Calculated properties

* gaseous Mg(C8H20N2)(hfac)2 (C8H20N2 has SMILES CCN(CC)CCN(C)C), from the solid, SG P21/c, 4 formula units in the primitive cell, crystallographic disorder modelled as ordered: rev-vdW-DF2 lowest harmonic frequency 12 cm-1